{"formula": "Cs₂MgF₄", "sg": "I4/mmm, #139", "xc": "r2SCAN shifted to the HSE06 gap", "photon energy at which the direct absorption coefficient reaches 1 μm⁻¹ [eV]": 8.62, "calculated optical absorption onset relative to Eg [eV]": 0.17, "photon energy at which the direct absorption coefficient reaches 10 μm⁻¹ [eV]": 9.19, "linear absorption coefficient (direct transitions, 589 nm) [per μm]": 0.00, "ideal solar conversion efficiency of a 0.5 micron thick PV cell without phonon-assisted absorption [%]": 0.0}
{"formula": "SrPbZn2O2S2", "sg": "P3m1", "xc": "DFT-r2SCAN", "m*_DOS (electrons) [m₀]": 0.34, "Nc at 300 K [cm⁻³]": 4.9e+18, "splitting between the lowest and second-lowest conduction bands [eV]": 0.54, "hole effective mass [m₀]": 2.4, "valence band DOS mass [m₀]": 9.4, "effective density of states in the valence band at 300 K [cm⁻³]": 7.2e+20}
{"formula": "Fe3IrAl4", "sg": "Pmmm", "xc": "DFT-r2SCAN", "on-site magnetic moment m_Ir [μB]": -0.09}
{"formula": "Li₂CaNpBr₈", "sg": "P1̄, #2", "xc": "r2SCAN+rVV10", "hole effective mass mh* at 16° from [100] [m₀]": 9.4, "effective mass of holes at 14° to the ac-plane normal [m₀]": 13, "valence-band hole effective mass at an angle of 12° to c [m₀]": 16}
{"formula": "C₆H₁₄O", "sg": "C2/m, #12", "xc": "r2SCAN+rVV10", "distance between the nearest carbon and hydrogen atoms [Å]": 1.09, "distance between the nearest carbon and oxygen atoms [Å]": 1.42}
{"formula": "Fr3Cl2F", "sg": "P-3m1", "xc": "DFT-HSE06", "calculated minimum direct band gap [eV]": 5.78, "calculated band gap with SOC [eV]": 5.49, "calculated Eg^dir (with SOC) [eV]": 5.66}
{"formula": "YZr₂Al₆", "sg": "P6/mmm, #191", "xc": "DFT-r2SCAN", "DOS at EF [per eV per atom]": 0.31}
{"formula": "SrAm₂Ti₂O₇", "sg": "I4/mmm, #139", "xc": "r2SCAN+U", "total magnetic moment per atom [μB/atom]": 0.00}
{"formula": "W₂Ni₅Pt₅", "sg": "C2/m, #12", "xc": "DFT-r2SCAN", "distance between the nearest nickel and platinum atoms [Å]": 2.56, "distance between the nearest tungsten and nickel atoms [Å]": 2.56, "shortest Ni–Ni bond length [Å]": 2.59}
{"formula": "Cu₃MgFe₂O₈", "sg": "R3̄m, #166", "xc": "r2SCAN+U", "wavelength of the reflectance dip [nm]": 680, "reflectance at the dip minimum [%]": 20}
{"formula": "LaRh₂Zn₃", "sg": "P6/mmm, #191", "xc": "DFT-r2SCAN", "rigidity modulus [GPa]": 38.4, "modulus of elasticity [GPa]": 104, "Poisson's ratio": 0.35, "crystallographic density Dx [g/cm^3]": 8.58, "bulk modulus (K) [GPa]": 116, "Ranganathan–Ostoja-Starzewski anisotropy index": 0.56}
{"formula": "cubic Rb₂GeF₆", "xc": "DFT-r2SCAN", "C11 [GPa]": 31.9, "C12 [GPa]": 15.0, "C44 [GPa]": 9.4}
{"formula": "ScV(PO₄)₂", "sg": "C2/m, #12", "xc": "r2SCAN+U", "spacing between the uppermost valence band and the next one of like spin [eV]": 0.49}
{"formula": "Ca₃Ir", "sg": "Pnma, #62", "xc": "DFT-r2SCAN", "distance between the nearest calcium and iridium atoms [Å]": 2.82}
{"formula": "Y₃Fe₁₃B₂", "sg": "P6/mmm, #191", "xc": "DFT-r2SCAN", "on-site magnetic moment m_B [μB]": -0.20}
{"formula": "Y6Sb2PTe3", "sg": "C2/m", "xc": "r2SCAN+rVV10", "bulk elastic modulus [GPa]": 68}
{"formula": "Ti₁₂InSn₃", "sg": "Pmmm, #47", "xc": "DFT-r2SCAN", "DOS at EF [per eV per atom]": 0.60}
{"formula": "Sr₂MgZn₄Sn₃", "sg": "P4̄m2, #115", "xc": "DFT-r2SCAN", "average Bader charge of Sr [e]": 1.38, "average Bader charge of Mg [e]": 1.39, "average Bader charge of Zn [e]": -0.44, "average Bader charge of Sn [e]": -0.80}
{"formula": "Y₂Au₃Zn₂", "sg": "Cmcm, #63", "xc": "DFT-r2SCAN", "Y 4d projected DOS at the Fermi level (states/eV per Y atom)": 0.94, "Au 5d projected DOS at the Fermi level (states/eV per Au atom)": 0.054, "Zn 3d projected DOS at the Fermi level (states/eV per Zn atom)": 0.007}
{"formula": "C₁₁H₁₁F₃N₂O₄S", "sg": "P1̄, #2", "xc": "r2SCAN+rVV10", "distance between the nearest oxygen and sulfur atoms [Å]": 1.45}
{"formula": "HgZnS₂", "sg": "Pnma, #62", "xc": "r2SCAN+rVV10 shifted to the HSE06 gap", "static refractive index n(0)": 2.54, "high-frequency dielectric constant": 6.47, "RI at 589 nm": 2.82, "birefringence Δn at long wavelengths": 0.212, "Δn at 589 nm": 0.419, "photon energy at which the direct absorption coefficient reaches 1 μm⁻¹ [eV]": 2.06}
{"formula": "Ba₂LaMoO₆", "sg": "P2₁/c, #14", "xc": "DFT-HSE06", "calculated minimum direct band gap [eV]": 1.32}
{"formula": "MgMnP₂O₇", "sg": "P2₁/c, #14", "xc": "r2SCAN+U", "me* [m₀]": 0.50}
{"formula": "(NH₄)₂C₄O₄", "sg": "C2/m, #12", "xc": "r2SCAN+rVV10", "E_f [eV/atom]": -0.58}